Calculated properties

Task: estimate the PET-OMAD-S (machine-learned potential) result for K2CuSb [Cmcm] (+2% biaxial strain in the (001) plane, other dimensions held).
Answer: energy relative to the unstrained cell 3.264 meV/atom and mean in-plane stress, positive in tension 0.797 GPa

Task: estimate the MACE-MPA-0 (machine-learned potential) result for orthorhombic Sn2SiGeO8 [No. 71] ((001)-plane biaxial strain: +3%).
Answer: energy relative to the unstrained cell 33.06 meV/atom and mean in-plane stress, positive in tension 15.52 GPa

Q: What does DFT (LDA) give for alpha-SnS [Pnma] (+2.4% biaxial strain in the (100) plane)?
A: The energy relative to the unstrained cell is 7.248 meV/atom and the mean in-plane stress, positive in tension is 1.963 GPa.

Task: estimate the SevenNet-0 (machine-learned potential) result for La2NiZnSb4 [P-4m2] (-0.8% biaxial strain in the (110) plane).
Answer: energy relative to the unstrained cell 0.940 meV/atom and mean in-plane stress, positive in tension -0.758 GPa

Q: What does DFT-PBEsol give for orthorhombic Ba2YGaS5 [No. 36] ((010)-plane biaxial strain: -1%)?
A: The energy relative to the unstrained cell is 1.203 meV/atom and the mean in-plane stress, positive in tension is -0.747 GPa.

Task: estimate the GFN1-xTB (tight binding) result for hexagonal Ru9Rh [No. 187] (+2.4% (0001) biaxial strain, out-of-plane dimension fixed).
Answer: energy relative to the unstrained cell 23.98 meV/atom and mean in-plane stress, positive in tension 10.04 GPa

Task: estimate the DFT-PBEsol result for monoclinic LiAgSe [No. 4] ((001)-plane biaxial strain: +1%).
Answer: energy relative to the unstrained cell 0.627 meV/atom and mean in-plane stress, positive in tension 0.615 GPa

Task: estimate the PET-OMat-S+D3(BJ) (machine-learned potential) result for orthorhombic W3MoS8 [No. 44] (applied [001]–[010] shear of +4.5%).
Answer: energy relative to the unstrained cell 1.321 meV/atom and shear stress 0.459 GPa

Q: What does DFT-PBE give for a sheet of WS2 (+1% biaxial strain in its plane)?
A: The energy relative to the unstrained cell is 2.502 meV/atom and the mean in-plane stress, positive in tension is 1.516 N/m.

Task: estimate the hybrid DFT (HSE06) result for trigonal Hg4Zn4S7Se [No. 156] (ε = -4.5% along [0001], all other strain components zero) (remark: doubtful: it includes the strain energy of another functional's geometry).
Answer: energy relative to the unstrained cell 6.592 meV/atom

Task: estimate the PET-OMat-S (machine-learned potential) result for tetragonal BaLaCuBO5 [No. 100] (applied [001]–[100] shear of +1.5%).
Answer: energy relative to the unstrained cell 0.370 meV/atom and shear stress 0.585 GPa

Q: What does DFT-PBEsol give for monoclinic Mg5In2 [No. 12] ((100)-plane biaxial strain: +1%) (remark: doubtful)?
A: The energy relative to the unstrained cell is 0.957 meV/atom.

Q: What does DFT-PBE give for Cs3RbPt2Cl12 [P-4m2] (+4.5% shear strain between [001] and [100])?
A: The energy relative to the unstrained cell is 1.103 meV/atom and the shear stress is 0.244 GPa.

Task: estimate the DFT-PBE result for orthorhombic AgCuO [No. 67] (+1.2% axial strain in the [001] direction).
Answer: energy relative to the unstrained cell -0.119 meV/atom

Q: What does MACE-MPA-0 (machine-learned potential) give for ZrTi3O8 [P2] (-0.8% uniaxial strain along [001])?
A: The energy relative to the unstrained cell is 0.499 meV/atom and the uniaxial stress, positive in tension is -1.793 GPa.

Q: What does Tersoff (force field) give for beta-quartz silicon dioxide ((10-10)-plane biaxial strain: +2.4%)?
A: The energy relative to the unstrained cell is 7.717 meV/atom and the mean in-plane stress, positive in tension is 3.613 GPa.

Q: What does DFT-PBEsol give for Sc3AlN4 [P21/m] (-2.4% biaxial strain in the (001) plane)?
A: The energy relative to the unstrained cell is 20.93 meV/atom and the mean in-plane stress, positive in tension is -13.56 GPa.

Q: What does SevenNet-0 (machine-learned potential) give for hexagonal silicon pyrophosphate (SiP2O7) [No. 176] ((0001)-plane biaxial strain: +3%)?
A: The energy relative to the unstrained cell is 8.852 meV/atom and the mean in-plane stress, positive in tension is 3.882 GPa.

Q: What does DFT-PBEsol give for tetragonal Hf4Sn2SiGeO16 [No. 115] (-2% axial strain in the [100] direction) (remark: doubtful: the cells may differ in a second way, such as a distortion that only some of them made, so their differences needn't come from the stated change)?
A: The energy relative to the unstrained cell is 2.326 meV/atom and the uniaxial stress, positive in tension is -4.432 GPa.

Q: What does DFT-PBEsol give for monoclinic MnFe2 [No. 12] ((001)-plane biaxial strain: +0.75%) (remark: doubtful)?
A: The energy relative to the unstrained cell is 1.825 meV/atom.

Task: estimate the DFT (LDA) result for tetragonal GaAlN2 [No. 123] ((001)-plane biaxial strain: -0.8%).
Answer: energy relative to the unstrained cell 1.683 meV/atom and mean in-plane stress, positive in tension -3.944 GPa

Q: What does DFT (LDA) give for wurtzite AlSb [P63mc] (-0.75% biaxial strain in the (10-10) plane)?
A: The energy relative to the unstrained cell is 1.194 meV/atom and the mean in-plane stress, positive in tension is -0.904 GPa.

Task: estimate the rVV10 result for monoclinic SnHgSeTe [No. 6] ((100)-plane biaxial strain: -1.6%).
Answer: energy relative to the unstrained cell 2.240 meV/atom and mean in-plane stress, positive in tension -0.750 GPa

Q: What does SevenNet-0+D3(BJ) (machine-learned potential) give for rhombohedral BiSbTe3 [No. 160] (applied [11-20]–[1-100] shear of +4.5%)?
A: The energy relative to the unstrained cell is 3.136 meV/atom and the shear stress is 0.678 GPa.

Q: What does DFT-PBEsol give for an isolated sheet of gallium(II) selenide (GaSe) (biaxial strain ε∥ = +1.5%)?
A: The energy relative to the unstrained cell is 3.441 meV/atom and the mean in-plane stress, positive in tension is 1.313 N/m.

Q: What does SevenNet-0 (machine-learned potential) give for monoclinic Hf2ZrTiN4 [No. 12] (applied [001]–[010] shear of +4.5%)?
A: The energy relative to the unstrained cell is 7.974 meV/atom and the shear stress is 5.018 GPa.

Task: estimate the MACE-MPA-0 (machine-learned potential) result for orthorhombic Hf2SnGeO8 [No. 71] ((001)-plane biaxial strain: -0.8%).
Answer: energy relative to the unstrained cell 2.529 meV/atom and mean in-plane stress, positive in tension -4.312 GPa

Q: What does GFN1-xTB (tight binding) give for rhombohedral Ga4PAs3 [No. 160] (-4.5% axial strain in the [0001] direction)?
A: The energy relative to the unstrained cell is 15.32 meV/atom and the uniaxial stress, positive in tension is -4.659 GPa.

Task: estimate the DFT (r2SCAN) result for monoclinic Sn3SiGe4 [No. 8] ((001)-plane biaxial strain: -0.5%).
Answer: energy relative to the unstrained cell 0.486 meV/atom and mean in-plane stress, positive in tension -0.587 GPa

Task: estimate the PET-OMAD-S (machine-learned potential) result for Sn3Ge [P-4m2] (-2.4% biaxial strain in the (001) plane).
Answer: energy relative to the unstrained cell 6.687 meV/atom and mean in-plane stress, positive in tension -1.432 GPa

Task: estimate the DFT (LDA) result for monoclinic Y2ScInN4 [No. 12] ((100)-plane biaxial strain: +2%).
Answer: energy relative to the unstrained cell 12.68 meV/atom and mean in-plane stress, positive in tension 7.728 GPa

Q: What does SevenNet-0 (machine-learned potential) give for hexagonal WMoCo6 [No. 187] (+3% axial strain in the [11-20] direction)?
A: The energy relative to the unstrained cell is 5.827 meV/atom and the uniaxial stress, positive in tension is 4.821 GPa.